DFT results

Ba2Cu3Al5 [Ibam]; r2SCAN; hyperbolic bandwidth 0.00 eV; ⟨ε2^inter⟩ (800–2500 nm) 34
Mg2Rh [I4/mmm]; r2SCAN; hyperbolic bandwidth 0.00 eV; ⟨ε2^inter⟩ (800–2500 nm) 17
Pd6PtGa [P4/mmm]; r2SCAN; hyperbolic bandwidth 0.00 eV; ⟨ε2^inter⟩ (800–2500 nm) 55
Ga3Y [R-3m, No. 166]; r2SCAN; hyperbolic bandwidth 0.00 eV; ⟨ε2^inter⟩ (800–2500 nm) 62
InLu2 [P63/mmc, No. 194]; r2SCAN; hyperbolic bandwidth 0.00 eV; ⟨ε2^inter⟩ (800–2500 nm) 25
Sr2MgZn6 [P-3m1]; r2SCAN; hyperbolic bandwidth 0.00 eV; ⟨ε2^inter⟩ (800–2500 nm) 54
AgPt3Ni2 [P-3m1, No. 164]; r2SCAN; hyperbolic bandwidth 0.00 eV; ⟨ε2^inter⟩ (800–2500 nm) 41
Pd2Ca4N [I4/mmm, No. 139]; r2SCAN; hyperbolic bandwidth 0.00 eV; ⟨ε2^inter⟩ (800–2500 nm) 5.2
Ga5InMg4 [P4/mmm, No. 123]; r2SCAN; hyperbolic bandwidth 0.00 eV; ⟨ε2^inter⟩ (800–2500 nm) 50
Zn2Mg3La2 [C2/m, No. 12]; r2SCAN; hyperbolic bandwidth 0.00 eV; ⟨ε2^inter⟩ (800–2500 nm) 43
Zn6IrNi2 [P-3m1, No. 164]; r2SCAN; hyperbolic bandwidth 0.00 eV; ⟨ε2^inter⟩ (800–2500 nm) 42
SnPd4Ge3 [Pm, No. 6]; r2SCAN; hyperbolic bandwidth 0.00 eV; ⟨ε2^inter⟩ (800–2500 nm) 32
Mg2Pt3Ga2 [R-3m]; r2SCAN; hyperbolic bandwidth 0.14 eV; ⟨ε2^inter⟩ (800–2500 nm) 21
FeMnLaC2 [I-4m2, No. 119]; r2SCAN; hyperbolic bandwidth 0.00 eV; ⟨ε2^inter⟩ (800–2500 nm) 29
Mg6AuGa5 [Cmmm]; r2SCAN; hyperbolic bandwidth 0.00 eV; ⟨ε2^inter⟩ (800–2500 nm) 40
Zn5Au6Sc [Cmmm, No. 65]; r2SCAN; hyperbolic bandwidth 0.00 eV; ⟨ε2^inter⟩ (800–2500 nm) 55
In (indium) [Fddd, No. 70]; r2SCAN; hyperbolic bandwidth 0.00 eV; ⟨ε2^inter⟩ (800–2500 nm) 51
Zn3Ni2Zr2 [C2/m, No. 12]; r2SCAN; hyperbolic bandwidth 0.00 eV; ⟨ε2^inter⟩ (800–2500 nm) 47
Ni3Zr2Ge [P63/mmc, No. 194]; r2SCAN; hyperbolic bandwidth 0.00 eV; ⟨ε2^inter⟩ (800–2500 nm) 47
Y5BiSe5 [C2/m]; r²SCAN+rVV10; hyperbolic bandwidth 0.00 eV; ⟨ε2^inter⟩ (800–2500 nm) 4.5
AuPtTi2 [P4/mmm, No. 123]; r2SCAN; hyperbolic bandwidth 0.00 eV; ⟨ε2^inter⟩ (800–2500 nm) 35
TiBiGeO6 [P-31c, No. 163]; r2SCAN; hyperbolic bandwidth 0.09 eV; ⟨ε2^inter⟩ (800–2500 nm) 1.0
RuCu3S4 [I-42m, No. 121]; r2SCAN; hyperbolic bandwidth 0.00 eV; ⟨ε2^inter⟩ (800–2500 nm) 27
MgY2Se3 [I4/mmm, No. 139]; r2SCAN; hyperbolic bandwidth 0.32 eV; ⟨ε2^inter⟩ (800–2500 nm) 11